First-principles data

With GW (G₀W₀@r2SCAN), we obtain for a neutral Ga vacancy (site 1 of 2) in InGa3N4 (Pmm2) (32-atom cell) a calculated energy gap between occupied and unoccupied states of 0.686 eV.
Calculations on the (001) face of scandium ruthenium germanide Sc6Ru5Ge (Immm, no. 71) (20.2-Å-thick slab) with hybrid DFT (HSE06) yield a N(E) within ~0.2 eV of EF of 0.492 states/eV per atom.
Calculations on Sc6P2As3Sb (C2/m, no. 12) with HISS+SOC yield a N(E) within ~0.4 eV of EF of 0.075 states/eV per atom.
Calculations on a neutral gallium vacancy defect (site 1 of 3) in Y2Ir3PdGa4 intermetallic (P-4m2, no. 115) (30-atom supercell, referenced to the pure elements) with DFT (LDA) (remark: doubtful: it includes the strain energy of another functional's geometry) yield a formation enthalpy of 1.75 eV.
With DFT (r2SCAN), we obtain for Sc2AgGa intermetallic (P4/mmm, no. 123) an a-axis lattice constant of 3.330 Å and a cell length c of 6.968 Å.
With DFT (r2SCAN), we obtain for the (100) face of strontium nickel germanide SrNiGe2 (Cmmm, no. 65) (6.2-Å-thick slab) a calculated energy gap of 0.00 eV.
With r2SCAN+D3(BJ), we obtain for a neutral molybdenum vacancy defect (site 2 of 2) in vanadium molybdenum tantalum sulfide VMo2TaS8 (Pmm2, no. 25) (24-site supercell) (remark: doubtful: the cell, or its vacuum, may be too small for this result) an average displacement of first-nearest-neighbor atoms away from the defect site of 0.119 Å and a greatest distance moved by any host atom of 0.649 Å.
Calculations on a (100) surface slab of MgY4In3 intermetallic (slab thickness ca. 10 Å, Miller indices {110} in the underlying cubic lattice, Hg substitution at the outermost In positions) with DFT-PBEsol yield a WF of 3.58 eV.
With DFT-PBEsol, we obtain for Nb substituting for V in MgV2O4 (I41/amd) (1 in 8) a substitution energy E_sub of 0.10 eV.
With HSE06+D3, we obtain for a two-dimensional structure of Sn4TeS7 (P3m1, no. 156) (2-layer-thick film) an energy of cleavage of 0.22 J/m^2.
With DFT (r2SCAN), we obtain for La4AgAuSi4 (Cm) an enthalpy of formation of -0.77 eV/atom.
Calculations on a neutral Rb interstitial in RbHg2InTe4 (I222) (32-atom cell, from the pure elements) with DFT (r2SCAN) (remark: doubtful: it includes the strain energy of another functional's geometry) yield a formation enthalpy of -0.88 eV.
Calculations on a lead-on-chromium substitution in chromium gallium selenide CrGaSe3 (Cc, no. 9) (sublattice concentration 1/6) with rVV10 yield a substitution energy E_sub of 0.90 eV.
With DFT (r2SCAN), we obtain for W3SeO12 (R-3) a ΔE_mix vs. R-3c WO3 and R-3c SeO3 of 0.265 meV atom⁻¹.
Calculations on a neutral Li interstitial in Zn5Se2Te3 (Imm2) (30-atom cell, from the pure elements) with DFT-PBEsol yield a formation enthalpy of 0.35 eV.
With hybrid DFT (HSE06), we obtain for the (11-20) face of gadolinium platinum phosphide GdPtP (P-6m2, no. 187) (4.1-Å-thick slab) a calculated energy gap of 0.00 eV.